## BaAl2AgSi [I4mm, no. 107]
r²SCAN results
bulk resistivity at room temperature: 23.6 μΩ-cm